{"formula": "zinc-blende GaP", "sg": "F-43m", "case": "H on P's site, charge +2, H relaxed off the site, no free-carrier scattering, 1e20 defects/cm³, 300 K, relaxation-time approximation", "xc": "r²SCAN + T-matrix and Boltzmann transport", "remark": "this method missed its lab check on dopants that give free carriers; the defect's scattering is probably a little low; rough, as an atom is too loosely held to be harmonic", "phonon frequency at 50% cumulative lattice thermal conductivity [THz]": 1.1, "MFP below which phonons contribute 50% of the lattice thermal conductivity [nm]": 520}
{"formula": "TiN (titanium(III) nitride)", "sg": "Fm-3m, no. 225", "case": "Ga replacing Ti at the peak of the γ-surface path for a 1/2[1-10] displacement on (110)", "xc": "r2SCAN", "remark": "not checked against measurements; the reference site may not be converged", "segregation energy at the site closest to the fault plane (negative = bound) [eV]": -0.339}
{"formula": "CH3CHO adsorbed on Ru/Si-terminated CsCl-type RuSi(110)", "xc": "r²SCAN+rVV10//rev-vdW-DF2", "remark": "the same calculation in rev-vdW-DF2 missed its lab check", "E_ads (negative if bound) [eV]": -0.81, "reaction energy to form it from the gases CH4, H2O and H2 [eV]": 2.06}
{"formula": "gas-phase dissociative ionization e⁻ + GaMe(OH)2 → Ga(OH)2⁺ + CH3 + 2 e⁻", "xc": "r²SCAN-D4//ωB97X-D3(BJ)", "remark": "not checked against measurements", "minimum energy thermochemically required for the reaction at 0 K [eV]": 10.87}